First-principles data

Formula & Symmetry & Theory & Result \\
\hline
shandite Co3Sn2S2 & - & r²SCAN & elastic stiffness C11 184 GPa; elastic stiffness C12 79.0 GPa; elastic stiffness C13 66.1 GPa; elastic stiffness C33 226 GPa; elastic stiffness C44 71.9 GPa; elastic stiffness C14 -8.8 GPa \\
C15H16N5O3 & P-1 & HSE & calculated minimum direct band gap 2.26 eV \\
Cu2NiAlS4 & C2 & r²SCAN & average Bader charge of Cu 0.61 e; average Bader charge of Ni 0.77 e; average Bader charge of Al 2.32 e; average Bader charge of S -1.08 e \\
C8H3F2MnO5 & P21/c & r²SCAN+rVV10 & 2p-projected electron count per O site in the occupied bands 4.4; occupied O 2p band center relative to the valence band maximum -6.03 eV; 2p-projected electron count per F site in the occupied bands 5.4; occupied F 2p band center relative to the valence band maximum -5.15 eV \\
Sc5Ni4In & P4/mmm & r²SCAN & color coordinate L* 67; color coordinate a* 0.00; CIELAB yellow-blue coordinate b* -2; chroma C* 2 \\
Sc2Mg2Hf3 & Cmmm & r²SCAN & electronic density of states at the Fermi level N(E_F) 1.13 per eV per atom \\
VPdAsO & P4/nmm & r²SCAN & mass density 6.87 g/cm3 \\
KNbO3 & P4mm & r²SCAN & mean atoms-in-molecules (AIM) basin volume for K 15.8 Å3; mean atoms-in-molecules (AIM) basin volume for Nb 9.1 Å3; mean atoms-in-molecules (AIM) basin volume for O 13.3 Å3 \\
FePt6In & P4/mmm & r²SCAN & 3d-projected electron count per Fe site in the occupied bands 6.3; occupied Fe 3d band centre relative to E_F -4.20 eV; 5d-projected electron count per Pt site in the occupied bands 9.0; occupied Pt 5d band centre relative to E_F -3.40 eV; 5s-projected electron count per In site in the occupied bands 1.2; occupied In 5s band centre relative to E_F -6.43 eV \\
CoInTiSe3 & P21/m & r²SCAN & separation of the two highest valence bands in the VBM spin channel 0.03 eV \\
ε1-Cu3Ge & - & r²SCAN & ρλ along the worst axis 11.6 ×10⁻¹⁶ Ω m² \\
Fr2NiF4 & I4/mmm & r²SCAN+U & separation of the two highest valence bands in the VBM spin channel 0.00 eV \\